Calculated properties

r²SCAN molecular dynamics run on amorphous SiO2 with 4.1 Si-CH3 per nm², one impact of a neutral 15 eV Ar atom, incident along the normal, aimed at a point 0.1 Å from the highest Si atom, on a line that passes 1.28 Å from H 1.7 Å above the top and 1.40 Å from C 0.8 Å above the top, slab at 0 K, depths below the host's highest atom, negative above it (remark: the total energy wasn't well conserved; one trajectory, not a mean; a learned potential made the glass) finished: gain in potential energy (at 46.3 fs) = 8.31 eV, gain in potential energy (at 68.8 fs) = 6.87 eV, gain in potential energy (at 86.8 fs) = 5.19 eV, gain in potential energy (at 104.5 fs) = 6.23 eV, gain in potential energy (at 139 fs) = 6.41 eV, gain in potential energy (at 155.5 fs) = 6.88 eV